Simulation summary

| compound | space group | case | theory | total magnetic moment per atom [μ_B/atom] |
|---|---|---|---|---|
| manganese cobalt nickel phosphide (Mn$_2$CoNiP$_2$) | P2$_1$/m, No. 11 | (010) surface, film thickness 3.4 Å | revPBE | 1.2 |
| Fe2CoNi2 | Imm2 | - | PBE | 1.6 |